[r2SCAN+rVV10] Al2InSb3 [Cc, No. 9]: volume = 31 Å³ per atom